First-principles data

GdAuAl4Ge2 (R-3m) | r²SCAN (remark: the magnetic order is undecided) | magnetization M 0.89 μ_B/atom
LiThCu2P2 (P-3m1) | r²SCAN | magnetization M 0.00 μ_B/atom
Ag3I5 (R-3m) | HSE06 | theoretical VBM–CBM gap 1.17 eV
Ba3BiO3I3 (P21/m) | r2SCAN+rVV10 | volumetric mass density 5.60 g/cc | ΔE vs. competing phases 28 meV per atom | E_coh 4.48 eV atom⁻¹